Calculated properties

Compound & Space group & Method & Remark & Absorption threshold for vertical transitions at α = 1 μm⁻¹ [eV] & Calculated optical absorption onset relative to E$_g$ [eV] & Absorption threshold for vertical transitions at α = 10 μm⁻¹ [eV] & α at 589 nm (direct transitions only) [per μm] & Ideal solar cell efficiency for a 0.5 μm thick absorber with direct absorption only [%] \\
\hline
FrHS2O7 & P-1 & r²SCAN shifted to the HSE06 gap & - & 8.44 & 1.20 & 9.05 & 0.00 & 0.0 \\
RbHSO$_4$ & P2$_1$/c & r²SCAN shifted to the HSE06 gap & - & 8.66 & 1.27 & 9.55 & 0.00 & 0.0 \\
C$_{18}$H$_8$Ag$_3$N$_3$O$_3$ & C2/c & r²SCAN+rVV10 shifted to the HSE06 gap & - & 2.99 & 0.10 & 3.48 & 0.00 & 4.5 \\
Ca$_2$Mn(PO$_4$)$_2$·2H$_2$O & P$\bar{1}$ & r²SCAN+U shifted to the HSE06 gap & - & 6.34 & 0.53 & 7.93 & 0.00 & 0.0 \\
KGdNiO$_3$ & Cmcm & r²SCAN+U shifted to the HSE06 gap & - & 3.52 & 0.07 & 4.96 & 0.00 & 1.1 \\
ordered Cs$_{0.25}$Rb$_{0.25}$K$_{0.5}$I & P2/m & r²SCAN+rVV10 shifted to the HSE06 gap & - & 4.95 & 0.02 & 5.70 & 0.00 & 0.0 \\
KCaBiF$_6$ & P$\bar{6}$ & r²SCAN shifted to the HSE06 gap with spin–orbit coupling & - & 5.79 & 0.09 & 5.90 & 0.00 & 0.0 \\
Bi$_2$(SeO$_4$)(TeO$_3$)$_2$ & C2/c & r²SCAN shifted to the HSE06 gap with spin–orbit coupling & - & 4.68 & 0.15 & 4.76 & 0.00 & 0.0 \\
K$_2$Co$_3$(SO$_4$)$_3$(OH)$_2$·2H$_2$O & Cmc2$_1$ & r²SCAN+U shifted to the HSE06 gap & - & 5.23 & 0.43 & 7.26 & 0.00 & 0.0 \\
Li$_2$LaCeF$_8$ & I$\bar{4}$ & r²SCAN+U shifted to the HSE06 gap & - & 5.96 & 1.09 & 10.30 & 0.00 & 0.0 \\
K$_2$CoCl$_4$ & P2$_1$/m & r²SCAN+U+rVV10 shifted to the HSE06 gap & - & 4.75 & 0.04 & 4.87 & 0.00 & 0.0 \\
Ca(SH)Cl & C2/m & r²SCAN+rVV10 shifted to the HSE06 gap & - & 5.61 & 0.59 & 5.92 & 0.00 & 0.0 \\
RbBeAmF$_6$ & P2$_1$/m & r²SCAN shifted to the HSE06 gap & - & 7.14 & 3.31 & 7.63 & 0.00 & 0.0 \\
FrAs$_4$O$_6$I & P6/mmm & r²SCAN+rVV10 shifted to the HSE06 gap & - & 4.27 & 0.70 & 4.37 & 0.00 & 0.0 \\
GaPO$_4$ & I$\bar{4}$ & r²SCAN shifted to the HSE06 gap & - & 7.56 & 0.74 & 8.16 & 0.00 & 0.0 \\
Na$_2$SrMnBr$_6$ & R3 & r²SCAN+U+rVV10 shifted to the HSE06 gap & - & 5.42 & 0.47 & 5.68 & 0.00 & 0.0 \\
Rb$_2$Sc$_2$In$_2$O$_7$ & P$\bar{3}$1m & r²SCAN shifted to the HSE06 gap & - & 4.22 & 0.01 & 4.66 & 0.00 & 0.0 \\
LiHoS$_2$ & R$\bar{3}$m & r²SCAN shifted to the HSE06 gap & 4f levels left out & 4.01 & 1.13 & 4.04 & 0.00 & 0.0 \\
NaV$_2$SbO$_8$ & C2/m & r²SCAN shifted to the HSE06 gap & - & 4.55 & 0.31 & 5.04 & 0.00 & 0.0 \\
phenacite-type Ge$_3$N$_4$ & - & r²SCAN shifted to the HSE06 gap & - & 4.06 & 0.36 & 5.30 & 0.00 & 0.0 \\
C$_{16}$H$_{12}$I$_2$ & R$\bar{3}$m & r²SCAN+rVV10 shifted to the HSE06 gap & - & 4.59 & 0.43 & 4.69 & 0.00 & 0.0 \\
Sr$_4$AlTaO$_8$ & Cmmm & r²SCAN shifted to the HSE06 gap & - & 5.28 & 0.32 & 5.47 & 0.00 & 0.0 \\
Ca$_2$IClF$_2$ & P4mm & r²SCAN shifted to the HSE06 gap with spin–orbit coupling & - & 5.16 & 0.14 & 5.89 & 0.00 & 0.0 \\
FeZrF$_6$ & Immm & r²SCAN+U shifted to the HSE06 gap & - & 4.02 & 0.24 & 4.36 & 0.00 & 0.0 \\